DFT results

- (10-10) Zr2Ge surface (P-62m), 12.8 Å film: r2SCAN meta-GGA surface energy 2.0 J/m2
- (110) RhCu4Al5 surface (P4/m), 9.3 Å film: HSE06 hybrid DFT (remark: doubtful: it includes the strain energy of another functional's geometry) surface energy 1.5 J/m2
- (100) RhNiP surface (P4/nmm), 8.7 Å film: r2SCAN+rVV10 surface energy 2.2 J/m2
- (001) ordered NiGe0.5Si0.5 surface (P2_1/m), 17.0 Å film: SevenNet-l3i5 (machine-learned potential) surface energy 1.0 J/m2
- (110) face-centered cubic zirconium surface, 4.7 Å film: HISS (remark: doubtful: it includes the strain energy of another functional's geometry) surface energy 1.7 J/m2; vs lab value: Zr (α (hcp), P63/mmc): mean surface energy 1.9 J/m²
- ZrIr2Si (Cmcm), (001) surface, 10.3 Å film: PET-MAD-S 1.6 (machine-learned potential) surface energy 3.0 J/m2
- (010) ordered Hg0.4Zn0.6Te surface (Cm), 6.6 Å film: DFT (PBEsol) surface energy 0.3 J/m2
- (110) PtNi2CuAl4 surface (P4mm), 10.3 Å film: HSE06 hybrid DFT (remark: doubtful: it includes the strain energy of another functional's geometry) surface energy 1.4 J/m2
- (010) V9Cu surface (Cmmm), 7.9 Å film: r2SCAN meta-GGA surface energy 2.5 J/m2
- anatase (titania), (110) surface, 6.7 Å film: Buckingham (force field) surface energy 2.2 J/m2; vs lab value: TiO2 (anatase, I41/amd): mean surface energy 0.7 J/m²
- (100) SrPtZn surface (P4/nmm), 4.3 Å film: GAM (remark: doubtful: it includes the strain energy of another functional's geometry) surface energy 0.6 J/m2
- calcium hexafluorotitanate (CaTiF6) (C2/m), (010) surface, 11.6 Å film: r2SCAN meta-GGA surface energy 0.6 J/m2